Simulation summary

- amorphous InGaZnO4 of low density (4.75 g/cm³), O atom (bonded to 1 In, 1 Ga and 1 Zn; 2.77 Å from the defect) at interstitial H (charge -1; as H on metal; nearest metals In at 1.7 Å, Ga at 2.8 Å, Ga at 3.5 Å and Zn at 3.7 Å): DFT (r2SCAN) (remark: not checked against measurements; a learned potential made the glass; usually not the lowest form at this charge; without the cell's charged background, about 0.2 eV higher per unit of positive charge; with the core hole its sign may differ) O 1s binding energy shift without final-state effects, relative to the O average in the defect-free film -0.88 eV, initial-state contribution to the O 1s binding energy shift, referenced to the same atom with no defect present -1.13 eV
- zincblende SiGe (F-43m), Hg_Si defect, ordered alloy, total magnetic moment 2 μB for q = 0 and 1 μB for q = -1: HISS (remark: the spin is unsure; such values missed their lab check) E_em for electron capture at q = 0 (vertical, if radiative) 0.75 eV, vertical optical ionization energy, electron to the conduction band, initial charge state -1 1.03 eV, vertical emission energy for radiative hole capture at charge state -1 0.32 eV, Franck-Condon photoionization energy for hole release from charge 0 0.60 eV
- gaseous Ru(OMe)2, name: dimethoxoruthenium: r²SCAN-D4//ωB97X-D3(BJ) ΔE(quintet → triplet) excluding zero-point energy 0.39 eV
- wurtzite-phase Al0.67Sc0.33N (0001) layer between two grounded Ru (0001) contacts, 6 cation layers thick, ordered alloy with zigzag minority-cation chains, hcp Ru strained to match the film, single domain, abrupt interfaces: HSE06 band edges on the r²SCAN+rVV10 line-up (remark: this method missed its lab check; the film is so thin that its interfaces distort its middle) Φ_n (P pointing away from the interface) 1.61 eV, Φ_n (P pointing toward the interface) 2.11 eV, hole barrier height for polarization directed away from the interface 2.54 eV, φ_Bp at the interface where P points from the film into the electrode 2.04 eV
- antipolar Pbca ZrO2 (100) slab in vacuum (6 cation layers), indices w.r.t. 10.1×5.3×5.1 Å cell, 2×1 in-plane repeat, clean: r²SCAN+rVV10 (remark: not checked against measurements; the k-mesh can miss a band edge) average bulk-based EA of the two surfaces 3.87 eV
- amorphous 3:1:2 indium-gallium-zinc oxide, O atom (neighbours Zn at 1.89 Å (which has 4 O), In at 2.06 Å (6 O), In at 2.11 Å (5 O)), quenched structure 1, no defects, broadening of 1 eV, energy axis shifted so the ZnO peak matches experiment: LAK with a full core hole on r²SCAN geometries (remark: such values missed their lab check; a learned potential made the glass) O K-edge onset energy (σ = 0.25 Mb) 531.29 eV, intensity-weighted mean energy of the O K-edge absorption (528–548 eV) 538.52 eV, position of the 1st of 2 absorption peaks at the O K edge 533.9 eV, O K-edge XAS peak position (peak 2 of 2) 537.3 eV
- monoclinic Ga2O3, Te_O defect, on O bonded to 3 Ga at 1.91 Å on average, magnetization 1 μB per cell at charge +1 and 0 μB per cell at charge 0: HISS (remark: one charge is never the lowest (negative U); such values missed their lab check) E_em for electron capture at q = +1 (vertical, if radiative) 1.64 eV, vertical optical ionization energy, electron to the conduction band, initial charge state 0 3.80 eV
- the reaction C2H4* → CH2CH* + H* on Al/Sc-terminated Al3Sc(111) precovered with 13.8 N per nm², 1.16 nm² cell: r²SCAN+rVV10//rev-vdW-DF2 (remark: the same calculation in rev-vdW-DF2 missed its lab check on clean surfaces' barriers; the surface itself rearranges; the layer rearranges into a lower form than its reference; the layer has a lower arrangement that the search missed; the barrier may be too high, as the path starts above the reactants' lowest state; counts from the reactant's rearranged layer; the top may be too high, as its layer is in a higher form than the reactant's; the layer is metastable) activation energy (E_a) relative to the adsorbed reactant state 2.05 eV
- polar Pca2₁ ZrO2 containing Ga on 6.25% of cation sites together with compensating O-site vacancies on 1.56% of O sites, stress-free, single Zr30Ga2O63 special quasirandom structure, collective polarization reversal through the Pbcm intermediate with oxygen crossing the cation planes: HSE06 on r²SCAN+rVV10 geometries computed E_gap (at the transition state) 4.9 eV
- amorphous 2:1:2 indium-gallium-zinc oxide, O atom (bonded to 1 In and 3 Zn; 3.96 Å from the defect) at interstitial H (charge +1; as a hydroxyl; nearest metals Zn at 2.4 Å, In at 2.5 Å, Ga at 2.5 Å, Ga at 2.5 Å and Zn at 2.6 Å): LAK on r²SCAN geometries (remark: such values missed their lab check; a learned potential made the glass) oxygen-17 quadrupolar coupling C_Q 1.49 MHz
- SiFI* → SiI* + F* on the Si-terminated tetragonal MoSi2(112) surface: harmonic transition-state theory on optB88-vdW//rev-vdW-DF2 (remark: the same calculation in rev-vdW-DF2 missed its lab check on barriers; the surface itself rearranges; no saddle was found on the path) log10 of the forward rate coefficient in s⁻¹ at 200 °C 5.1, log10 of the forward rate coefficient in s⁻¹ at 300 °C 6.6, log10 of the forward rate coefficient in s⁻¹ at 400 °C 7.7, log10(k_rev/s⁻¹) at 300 °C, per site at unit coverages 4.4
- gas-phase dissociative electron attachment e⁻ + AsH2(NMe2) → AsH(NMe2)⁻ + H: PBE0-D3(BJ)//ωB97X-D3(BJ) (remark: not checked against measurements) thermodynamic energy threshold E_thr at 0 K 1.90 eV